Simulation summary

ZrMgLi₂O₄(100) surface [I4̄m2], film thickness 4.2 Å / MACE-MPA-0 (machine-learned potential) / surface formation energy 0.71 J m-2
molybdenum(111) surface, film thickness 6.3 Å / MACE-MPA-0 (machine-learned potential) / surface formation energy 3.24 J m-2; vs experiment: Mo (Im-3m): mean surface energy 1.96 J/m² (solid-vapor, at the melting point)
CrB-type zirconium monosilicide(110) surface, film thickness 13.9 Å / PET-OMAD-S (machine-learned potential) / surface formation energy 2.37 J m-2
zirconium(III) nitride(101̄0) surface [P6₃/mmc], film thickness 11.1 Å / r2SCAN meta-GGA / surface formation energy 2.21 J m-2
MnP-type nickel monosilicide(100) surface [Pnma], film thickness 10.3 Å / DFT (PBE) (remark: doubtful: it includes the strain energy of another functional's geometry) / surface formation energy 2.08 J m-2
ordered PtGe₀.₅Si₀.₅(010) surface [P2₁/m], film thickness 3.6 Å / PET-OMat-S (machine-learned potential) / surface formation energy 0.81 J m-2
thortveitite (Sc2Si2O7) [C2/m], (110) surface, 15.1 Å film / DFT-LDA / surface formation energy 1.17 J m-2
AlGaNP(112̄0) surface [P3m1], film thickness 3.5 Å / DFT-LDA / surface formation energy 0.59 J m-2
CuInSe2 [P3m1], (11-20) surface, 4.1 Å film / DFT (PBEsol) / surface formation energy 0.30 J m-2
L12 NiFe₃(111) surface, film thickness 6.2 Å / MEAM (force field) / surface formation energy 2.01 J m-2
hcp Mg [P63/mmc], (0001) surface, 15.4 Å film / DFT-LDA (remark: doubtful: it includes the strain energy of another functional's geometry) / surface formation energy 0.62 J m-2; vs experiment: Mg (P63/mmc): mean surface energy 0.79 J/m²
MoGeSi [I4mm], (110) surface, 11.5 Å film / DFT (PBE) (remark: doubtful: it includes the strain energy of another functional's geometry) / surface formation energy 1.91 J m-2
AlCuCo(112̄0) surface [P3m1], film thickness 5.3 Å / EAM (force field) / surface formation energy 1.63 J m-2
h-MgO [P63/mmc], (10-10) surface, 15.1 Å film / PET-OMAD-S (machine-learned potential) / surface formation energy 1.16 J m-2; vs experiment: MgO (phase not stated): surface energy 1.2 J/m² (single crystal, effective cleavage initiation energy, approximate mean, precracked and tested at 77 K, double-cantilever beam cleavage)
PtFeSi₄(112̄0) surface [R3̄m], film thickness 5.7 Å / PET-OMat-S (machine-learned potential) / surface formation energy 1.38 J m-2
hafnium(IV) oxide(100) surface [Pca2₁], film thickness 10.4 Å / DFT (PBEsol) / surface formation energy 1.59 J m-2